Crystal & Case & Theory & Remark & Initial-state O 1s core-level binding energy shift relative to the O average in the defect-free film [eV] & O 1s BE shift (initial state only, same atom, defective minus pristine) [eV] \\
\hline
InGaZnO$_{4}$ in a low-density amorphous state at 5.24 g/cm³ & O atom (bonded to 2 In and 2 Zn; 3.53 Å from the defect) at an O vacancy (charge 0; the missing O was bonded to 2 In, 1 Ga and 1 Zn; nearest metals Ga at 1.6 Å, Zn at 1.7 Å, In at 2.5 Å, In at 3.2 Å and Ga at 3.8 Å) & DFT (r2SCAN) & not checked against measurements; a learned potential made the glass; with the core hole its sign may differ & -0.11 & 0.00 \\